Calculated properties

* fluorinated (10-10)-oriented wurtzite ZnO, fluorine areal density 11.9×10¹⁴ cm⁻², top Zn atom (originally bonded to 4 F and 1 O) carrying 2 HCOO (the surface has 2 F fewer), 1.34 nm² surface cell: r2SCAN+rVV10 (remark: the surface is metastable, as it has a lower form) Bader charge of the Zn atom 1.42 e, total Bader charge of the ligands -1.34 e, outward displacement of the Zn atom 1.56 Å, length of the Zn atom's shortest bond to the surface 1.90 Å, number of the Zn atom's remaining bonds to the surface 2
* rhombohedral yttrium oxide fluoride (R-3m), zinc substituting for yttrium (ZnY): r2SCAN Bader charge of the Zn atom (defect charge +1) 1.42 e, Bader charge of the Zn atom (defect charge -1) 1.33 e